| formula | space group | theory | electronic DOS at the Fermi energy [per eV per atom] |
|---|---|---|---|
| Zr2Fe2Ge2C | C2/m, No. 12 | r²SCAN | 0.27 |